Calculated properties

## Zn$_{6}$SSe$_{2}$Te$_{3}$ (Pm)
r2SCAN results
mean electron mass: 0.14 electron masses